Formula; Symmetry; Case; Method; Result
orthorhombic Ga5P2As2Sb; Imm2; cell parameters taken from Al5P2As2Sb; B3LYP; calculated electronic band gap 1.46 eV
Nb4CN; P-3m1; -; r²SCAN; cell volume per atom 13.9 Å3/atom
tetragonal HfCo2Si2; I4/mmm; -; PET-OMAD-S (machine-learned potential); bulk modulus 189 GPa
rhombohedral ordered GaP0.75As0.25; R-3m; -; r²SCAN; frequency of the lowest Γ-point optical mode (negative values denote imaginary frequencies) -38.87 cm^-1